amorphous InGaZnO4 quenched at 3 K/ps, Ga atom (bonded to 5 O; 3.75 Å from the defect) at an O vacancy (charge +2; the missing O was bonded to 3 In; nearest metals In at 1.9 Å, In at 2.3 Å, In at 2.3 Å, Ga at 3.0 Å and Ga at 3.5 Å)
functional: r²SCAN
remark: such values missed their lab check; a learned potential made the glass
C_Q (e²qQ/h) of ⁷¹Ga: 6.4 MHz
asymmetry parameter of the nuclear quadrupole interaction: 0.18